Simulation summary

compound  space group  method  result  lab value
GaKP2Zn  I-4m2  r²SCAN  magnetic moment per atom 0.00 μB/atom  -
alpha-aluminum fluoride  R-3c  HSE  calculated bandgap energy 10.52 eV  band gap = 11.0 eV (approximate value)